{"compound": "chalcopyrite zinc germanium arsenide", "space_group": "I4̄2d", "method": "r2SCAN meta-GGA", "crystallographic density D_x [g/cc]": 5.304, "average nearest-neighbor distance ⟨d_NN⟩ [Å]": 2.444, "lattice constant a [Å]": 5.673, "cell parameter along the c axis [Å]": 11.20, "As–neighbour distance averaged over the 4 closest atoms [Å]": 2.446, "expt.": "density = 5.32 g/cm³ (chalcopyrite), a = 5.672, c = 11.153 Å (chalcopyrite, 298 K)"}
{"compound": "hexagonal PtBaAs", "space_group": "P6₃/mmc", "method": "DFT-LDA", "crystallographic density D_x [g/cc]": 9.034, "average nearest-neighbor distance ⟨d_NN⟩ [Å]": 2.785, "lattice constant a [Å]": 4.273, "cell parameter along the c axis [Å]": 9.468, "Ba–neighbour distance averaged over the 12 closest atoms [Å]": 3.419}
{"compound": "Ni2Pd2SiGe3", "space_group": "Pm", "system": "2 + 2 superlattice", "method": "r2SCAN meta-GGA", "crystallographic density D_x [g/cc]": 8.289, "average nearest-neighbor distance ⟨d_NN⟩ [Å]": 2.388, "lattice constant a [Å]": 6.020, "unit-cell edge length b [Å]": 3.483, "cell parameter along the c axis [Å]": 11.01, "interaxial angle β in the conventional cell [deg]": 90.00}
{"compound": "rhombohedral NiCoSi₂Ge₂", "space_group": "R3̄m", "system": "superlattice, 4/4 stacking", "method": "DFT (PBEsol)", "crystallographic density D_x [g/cc]": 6.435, "average nearest-neighbor distance ⟨d_NN⟩ [Å]": 2.337, "lattice constant a [Å]": 3.864, "cell parameter along the c axis [Å]": 38.20, "Si–neighbour distance averaged over the 4 closest atoms [Å]": 2.337, "Ge–neighbour distance averaged over the 4 closest atoms [Å]": 2.411}
{"compound": "trigonal AuLiMg₂", "space_group": "P3̄m1", "system": "superlattice, 3/3 stacking", "method": "DFT (PBEsol)", "crystallographic density D_x [g/cc]": 5.834, "average nearest-neighbor distance ⟨d_NN⟩ [Å]": 2.776, "lattice constant a [Å]": 4.646, "cell parameter along the c axis [Å]": 11.53, "Li–neighbour distance averaged over the 8 closest atoms [Å]": 2.897, "Au–neighbour distance averaged over the 8 closest atoms [Å]": 2.825}
{"compound": "CoPtNi4Cu2", "space_group": "P3m1", "system": "2 + 2 superlattice", "method": "DFT (PBEsol)", "crystallographic density D_x [g/cc]": 11.14, "average nearest-neighbor distance ⟨d_NN⟩ [Å]": 2.456, "lattice constant a [Å]": 2.549, "cell parameter along the c axis [Å]": 32.63, "Co–neighbour distance averaged over the 12 closest atoms [Å]": 2.505, "Pt–neighbour distance averaged over the 12 closest atoms [Å]": 2.609}
{"compound": "cubic Zn₃LiNaTe₄", "space_group": "P4̄3m", "system": "superlattice, 1/1 stacking", "method": "DFT-LDA", "crystallographic density D_x [g/cc]": 5.040, "average nearest-neighbor distance ⟨d_NN⟩ [Å]": 2.645, "lattice constant a [Å]": 6.237, "Na–neighbour distance averaged over the 4 closest atoms [Å]": 2.802, "Li–neighbour distance averaged over the 4 closest atoms [Å]": 2.599}
{"compound": "wolframite-type scandium niobate", "space_group": "P2/c", "method": "DFT-LDA", "crystallographic density D_x [g/cc]": 5.042, "lattice constant a [Å]": 4.762, "unit-cell edge length b [Å]": 5.580, "cell parameter along the c axis [Å]": 5.005, "interaxial angle β in the conventional cell [deg]": 91.14, "Nb–neighbour distance averaged over the 6 closest atoms [Å]": 1.980}